{"formula": "hydroxylated (101) face of α-cristobalite SiO₂ with 4.9 OH nm⁻² present as single silanols", "case": "band of the O-H stretch of OH bonded to Hf and Ta (one mode per cell) at the reacting site after the step Ta-O-H* + HfCl4 → Ta-O-HfCl3* + HCl (earlier: TaCl5 binds at O-H and loses Cl as HCl, then H2O replaces the grafted group's Cl with OH, releasing HCl (four times)), supercell cross-section 1.6 nm²", "xc": "rev-vdW-DF2", "remark": "such values missed their lab check in r2SCAN+rVV10; the product may have lower forms", "harmonic wavenumber [cm-1]": 3680}